Simulation summary

Compound & System & Functional & Remark & Result \\
\hline
otherwise clean InP(001)-2×4 with mixed dimers & reaction CH3* + H* → CH4(g) (recombinative desorption) at the two atoms of one dimer (In-CH3 and P-H), 2.77 nm² cell & ωB97M-V//r2SCAN+rVV10 & r2SCAN+rVV10 missed its lab check on barriers & barrier height 1.84 eV; activation energy of the reverse reaction starting from the adsorbed products 2.01 eV \\
vapor-phase conversion of WOCl₄ and Al(CH₃)₃ into WO(CH₃)Cl₃ and Al(CH₃)₂Cl by exchange of ligands & - & transition-state theory with Eckart tunneling on ωB97M-V//ωB97X-D3(BJ) & not checked against measurements; overstated, as the saddle lies below the reactants & log10 k at 100 °C (high-pressure limit, k in cm³ molecule⁻¹ s⁻¹) -11.2; log10 k at 200 °C (high-pressure limit, k in cm³ molecule⁻¹ s⁻¹) -12.0; log10 k at 300 °C (high-pressure limit, k in cm³ molecule⁻¹ s⁻¹) -12.6; log10 k at 400 °C (high-pressure limit, k in cm³ molecule⁻¹ s⁻¹) -12.9 \\